Calculated properties

With r2SCAN+rVV10, we obtain for R3c LiNbO3(11-20) on P42/mnm MgF2(100) a work of separation (WoS) of 2.03 J m⁻², a shortest interatomic distance across the interface of 1.84 Å and an interface dipole of -0.457 eV.
Calculations on a film of La₄Ti₃O₁₂ (101̄4) on Si (100) with r2SCAN+rVV10 yield a work of separation (WoS) of 1.65 J m⁻², a shortest interatomic distance across the interface of 1.69 Å and an interface dipole of -2.38 eV.